First-principles data

At the DFT-HSE06 level, interstitial H near the interface of nitrided SiO2 on the polar faces of 4H-SiC (1.0 Å into the 4H-SiC from interface 1, the Si face, (0001), of 4H-SiC against nitrided SiO2, bonded to 1 C + 1 Si at charge +1, bonded to 2 Si at charge -1) (remark: one site in one model; this method missed its lab check) shows an isotropic 29Si hyperfine splitting constant of the atom bearing the most spin density, in the 0 charge state of -810.7 MHz.